Computed values

Formula & Symmetry & System & Method & Remark & Result \\
\hline
tetragonal Ba$_2$BrGaO$_3$ & P4/nmm & - & optB88-vdW & - & m$_h$* (harmonic average over directions) 1.748 m_0 \\
Na2Li2MgZnTe4 & Cm & +3.6% uniaxial strain along [010] & BLYP & - & m$_h$* (harmonic average over directions) 0.567 m_0 \\
ordered Ba$_{0.5}$Ca$_{0.5}$TiO$_{3}$ & Amm2 & +1.5% biaxial strain in the (010) plane & GGA-PBEsol & - & m$_h$* (harmonic average over directions) 1.376 m_0; elastic strain energy 4.602 meV/atom; average in-plane stress (σ$_{xx}$ + σ$_{yy}$)/2 (tensile > 0) 4.242 GPa \\
triclinic C$_{16}$H$_{22}$Br$_6$F$_2$N$_2$Pb & P$\bar{1}$ & - & HSE06+D3 & doubtful: two programs disagree under rVV10 & m$_h$* (harmonic average over directions) 5.157 m_0 \\
monoclinic Cd$_5$HgS$_3$Te$_3$ & Cm & (001) in-plane biaxial strain of +1.6% & GGA-PBEsol & doubtful: the gap is so narrow that the bands may be inverted & m$_h$* (harmonic average over directions) 0.169 m_0 \\
tetragonal LaLuO$_8$V$_2$ & I$\bar{4}$m2 & (100) in-plane biaxial strain of -1.6% & r²SCAN & doubtful & m$_h$* (harmonic average over directions) 1.520 m_0 \\
trigonal Mg$_2$Pb$_2$SSe$_3$ & P3m1 & keeping the Pb$_2$Cd$_2$SSe$_3$ lattice & GGA-PBEsol & - & m$_h$* (harmonic average over directions) 0.599 m_0 \\
monoclinic In$_2$MgSe$_2$Te$_2$ & C2 & -3.6% (001) biaxial strain, out-of-plane dimension fixed & DFT-LDA & - & m$_h$* (harmonic average over directions) 0.196 m_0 \\